First-principles data

a-InGaZnO4 cooled at a rate of 3 × 10¹² K/s, Ga atom (bonded to 4 O; 3.68 Å from the defect) at an O vacancy holding one H (charge +1; as H on metal; the missing O was bonded to 2 In, 1 Ga and 1 Zn; nearest metals Ga at 1.6 Å, Zn at 2.0 Å, In at 2.2 Å, In at 2.6 Å and Zn at 3.3 Å)
functional: LAK on r2SCAN geometries
remark: such values missed their lab check; a learned potential made the glass
⁷¹Ga quadrupolar coupling constant C_Q: -18.2 MHz

Al8Mo3 (No. 12), interstitial Mo, most stable open-site configuration found, dumbbells excluded, monoclinic angle β = 101°
functional: r2SCAN
ΔV_rel, 99-site supercell: 29.3 Å3

MoO2Br2* + B* → MoO2Br* + BBr* on Mo(321)
functional: optB88-vdW//rev-vdW-DF2
remark: the same calculation in rev-vdW-DF2 missed its lab check; the saddle has no imaginary mode on a rigid slab; close to its periodic image, so may depend on the cell's size; the barrier may be too low, as DFT didn't follow the whole path
ETS − EIS, with the reactants adsorbed separately as the initial state: 1.43 eV

alpha-quartz SiO2 (No. 154), Ca interstitial, in the lowest-lying minimum on its diffusion path
functional: r2SCAN
remark: not checked against measurements
Ω_rel for q = +2 with EF at the valence-band maximum: 14.5 Å3
relaxation volume of the defect with charge +2, electron chemical potential at the CBM: 44.3 Å3

OH-terminated amorphous Al2O3 (7.2 OH nm⁻²), reaction PCl3 → PCl2* + Cl*, surface cell area 1.11 nm², p = 10 Pa
functional: transition-state theory on HSE06-D3(BJ)//r2SCAN+rVV10
remark: r2SCAN+rVV10 missed its lab check on sticking probabilities; a lower path may exist; includes a surface proton's move; one patch of a glass that a learned potential made; other bonds change too; the product can fall back, so it assumes a further step that takes 1 s; the slab has a lower form; with estimated vibrations
log10 of the net rate per site in s⁻¹ at 150 °C, ignoring competing reactions: -6.3
log10 of the net rate per site in s⁻¹ at 250 °C, ignoring competing reactions: -5.2
log10 of the net rate per site in s⁻¹ at 350 °C, ignoring competing reactions: -4.7
log10 of the net rate per site in s⁻¹ at 450 °C, ignoring competing reactions: -5.3

a free-standing (100) film of 8 cation layers cut from tetragonal (P42/nmc) ZrO2, indexed on a 3.6 × 3.6 × 5.2 Å cell, with 1 × (O replaced by NH) on each face per 37 Å² cell
functional: LDA on r2SCAN+rVV10 geometries
remark: not checked against measurements; it may have no barrier to the lower form; only metastable
surface energy (mean of both faces, relative to the crystal and free NH3 and H2O at 0 K): 2.11 J/m2
relative energy ΔE with the bulk m-phase (P21/c) and isolated NH3 and H2O at 0 K as reference states: 671.2 meV per cation

bare m-HfO2(-111) surface, Cl atom (bonded to Zr, and to Hf of the surface; one of 2 alike) of intact adsorbed ZrCl4, surface coverage 0.76 nm⁻²
functional: r2SCAN ΔSCF on r2SCAN+rVV10 geometries
remark: its lab check passed, but had no case like this; partly dissociated, with a bond stretched by over 18%
Cl 2p3/2 core ionization energy (relative to the vacuum level of the surface with no adsorbate, calibrated using one experimental peak): 203.75 eV

the reaction Al(Me-amd)* → Al* + Me-amd* on Al-terminated θ-CuAl2(001), Me-amd: N,N'-dimethylacetamidinate
functional: rev-vdW-DF2
remark: this method puts whole depositions too far uphill
reaction energy relative to isolated adsorbed species, without coadsorbate interactions: -0.28 eV

amorphous In2O3, O atom (of a hydroxyl; neighbours In at 2.24 Å (which has 5 O), In at 2.31 Å (6 O), In at 2.44 Å (5 O); H at 0.972 Å; 0.97 Å from the defect) at interstitial H (charge -1; as a hydroxyl; nearest metals In at 2.6 Å, In at 2.7 Å, In at 2.7 Å, In at 3.2 Å and In at 3.2 Å)
functional: LAK ΔSCF on r2SCAN geometries
remark: a learned potential made the glass; it may ionize in a larger cell; metals trap two of the electrons, and in HSE06 such forms are almost never as stable as charge +1; includes a lasting rearrangement of the glass; without the cell's charged background, about 0.2 eV higher per unit of positive charge
O 1s core-level shift (CLS) from the mean O binding energy in the pristine film: 1.82 eV

reaction Ru(C6H6)(chd)* → Ru(cyclo[CH2CHCHCHCHCH])(C6H6)* + H* on Ru(0001) precovered with 1.3 chd per nm², 1.59 nm² cell, chd: 1,3-cyclohexadiene
functional: r2SCAN+rVV10//rev-vdW-DF2
remark: the same calculation in rev-vdW-DF2 missed its lab check on clean surfaces' barriers; the search may have missed a lower arrangement of the layer; any barrier to entering the layer is left out
apparent activation barrier, referenced to the gas-phase reactant: -0.45 eV

NiAl(110) at a terrace Cl density of 1.1 per nm², etch step *NiCl + *Cl → NiCl2(g) (the Ni is an adatom, and takes Cl from the terrace), in-plane supercell area: 0.92 nm2
functional: r2SCAN+rVV10
remark: not checked against measurements; the open-shell product is less sure; the saddle may be that of another motion
overall activation energy with desorption included, taken as the largest climb from any state to a later one: 2.62 eV

diamond cubic Si, interstitial Si adjacent to substitutional Ge, charge +1, spin 1/2, about Cs symmetry, nucleus: Si with 4 Si at 2.35 to 2.38 Å, 3.06 Å from the atom with the most spin, mean of 2 alike
functional: PBEsol on HSE06 geometries
remark: this charge is never the stable one
net unpaired spin inside the atomic Voronoi polyhedron: 0.022 electrons

a 5-layer stack of WS2 in AbA BcB AbA BcB CaC stacking, sites lettered from the bottom, anions in capitals
functional: LDA
remark: not checked against measurements
mean electrostatic potential at the atomic positions in layer 2 referenced to that in layer 1 (bottom layer counted first): -65.6 mV
mean electrostatic potential at the atomic positions in layer 3 referenced to that in layer 2 (bottom layer counted first): 76.5 mV
mean electrostatic potential at the atomic positions in layer 4 referenced to that in layer 3 (bottom layer counted first): -77.7 mV
mean electrostatic potential at the atomic positions in layer 5 referenced to that in layer 4 (bottom layer counted first): -91.0 mV

zinc-blende GaAs (F-43m), As on Ga's site next to interstitial H, in its lowest form at each charge
functional: r2SCAN
lowest eigenvalue of the elastic dipole tensor in charge state +1, with the Fermi level at the VBM (positive for lattice expansion): 3.3 eV
intermediate principal value of the force dipole tensor (elastic dipole, positive for dilation of the crystal) in the +1 charge state, EF at the valence band top: 3.3 eV
maximum eigenvalue of the elastic dipole tensor Pij for q = +1 and EF = E_VBM (positive = expansive): 10.8 eV

Heusler LiAg2In (Fm-3m)
functional: r2SCAN + spin-orbit coupling
remark: not checked against measurements
ρ₀λ product (constant mean free path approximation): 9.56 ×10⁻¹⁶ Ω m²

CH3CH2OH* + I* → CH3CH2O* + HI* on Cu(111)
functional: RPBE//rev-vdW-DF2
remark: only an estimate, as no saddle converged
ETS − EIS, with the reactants adsorbed separately as the initial state: 1.81 eV